Computed values

wurtzite AlN with 8.33% Zn and 8.33% Sn on the cation sublattice, no applied stress, one quasirandom Al40Zn4Sn4N48 supercell, lowest-energy route found for polarity inversion of 48 f.u., path unconstrained / HSE06 on r²SCAN+rVV10 geometries / calculated Eg (at the transition state): 3.36 eV
zinc blende AlN with P on 2.08% of the anion sites, stress-free, Al48PN47 cell / HSE06 on r²SCAN+rVV10 geometries (remark: this method missed its lab check) / calculated Eg (counting any defect levels): 3.51 eV
Ti-substituted Pbca Hf0.5Zr0.5O2 (antipolar orthorhombic), Ti/(all cations) = 12.5%, Hf14Zr14Ti4O64 SQS supercell, one configuration, matched to the polar phase's (001) plane at -2% biaxial strain, own lowest-energy orientation / HSE06 on r²SCAN+rVV10 geometries (remark: not checked against measurements) / calculated Eg (counting any defect levels): 4.58 eV
bilayer of GaSe-type Ga2SeTe (Se-Ga-Ga-Te from the bottom) in AbbA BaaB stacking, registry given bottom first, anions in caps / HSE06 on r²SCAN+rVV10 geometries (remark: not checked against measurements) / calculated Eg: 1.71 eV
polar orthorhombic Hf0.5Zr0.5O2 (space group Pca2_1) with 3.12% of the cations replaced by Si and 3.12% by Ce, unstressed, one Hf15Zr15SiCeO64 SQS, uniform polarization inversion, SA-type oxygen displacement across the cation planes, Pbcm structure on the path / HSE06 on r²SCAN+rVV10 geometries / calculated Eg (at the transition state): 3.86 eV
polar orthorhombic HfO2 (space group Pca2_1) with 6.25% of the cations replaced by Y and 6.25% by Ta, (001) film, -2% biaxial strain, Hf28Y2Ta2O64 SQS cell, homogeneous polarization switching with polar and spacer layers interchanged / HSE06 on r²SCAN+rVV10 geometries / calculated Eg (at the transition state): 5.48 eV
bilayer of MoSiGeN4 (N-Si-N-Mo-N-Ge-N from the bottom) on MoSi2N4 in AbBcBbA BcCaCcB stacking, stacking listed bottom to top, anions in uppercase, layers strained to a common in-plane lattice constant / DFT-LDA (remark: not checked against measurements) / calculated Eg: 1.39 eV
monoclinic (P21/c) ZrO2 with Mg on 6.25% of the cation sites and Ta on 12.5% of the cation sites, stress-free, one quasi-random Zr26Ta4Mg2O64 cell / GGA-PBEsol (remark: not checked against measurements) / calculated Eg (counting any defect levels): 3.40 eV
rock salt ZnS with Ca on 50% of the cation sites, stress-free, one quasi-random Zn24Ca24S48 cell / r²SCAN+rVV10 (remark: the same calculation in HSE06 missed its lab check) / calculated Eg (counting any defect levels): 2.41 eV
wurtzite AlN with 8.33% Ca and 8.33% Hf on the cation sublattice, (0001) film, in-plane biaxial strain +1%, a single quasi-random Al40Ca4Hf4N48 configuration, best (lowest) unconstrained path found for reversing P in 48 f.u. / HSE06 on r²SCAN+rVV10 geometries / calculated Eg (at the transition state): 3.87 eV
tetragonal (P42/nmc) Hf0.5Zr0.5O2 co-doped with 9.38 at.% Al and 9.38 at.% V (cation basis), zero external stress, random alloy modelled by one Hf13Zr13Al3V3O64 SQS / HSE06 on r²SCAN+rVV10 geometries (remark: not checked against measurements; the tetragonal cell is distorted, and is tetragonal only on average) / calculated Eg (counting any defect levels): 3.66 eV
HfO2 in the tetragonal P42/nmc phase with S at an anion-site fraction of 1.56%, Hf32O63S periodic cell, no epitaxial constraint, relaxed lattice / GGA-PBEsol (remark: not checked against measurements; the tetragonal cell is distorted, and is tetragonal only on average) / calculated Eg (counting any defect levels): 3.68 eV